{"compound": "m-Hf₀.₅Zr₀.₅O₂ (1̄11) slab in vacuum (P21/c, 4 cation layers)", "system": "Hf planes alternating with Zr planes, no capping or adsorbates", "method": "HSE06 on r2SCAN+rVV10 geometries", "remark": "not checked against measurements; the k-mesh can miss a band edge", "average bulk-based EA of the two surfaces [eV]": 2.55}
{"compound": "gas-phase protolysis Pt(MeCp)(CH3)3 + HCOOH → Pt(HCOO)(MeCp)(CH3)2 + CH4", "method": "transition-state theory with Eckart tunneling on r2SCAN-D4//ωB97X-D3(BJ)", "remark": "the same calculation in ωB97M-V missed its lab check on rates", "log10(k_∞/cm³ molecule⁻¹ s⁻¹) at 100 °C": -34.0, "log10(k_∞/cm³ molecule⁻¹ s⁻¹) at 200 °C": -30.1, "log10(k_∞/cm³ molecule⁻¹ s⁻¹) at 300 °C": -27.5, "log10(k_∞/cm³ molecule⁻¹ s⁻¹) at 400 °C": -25.6}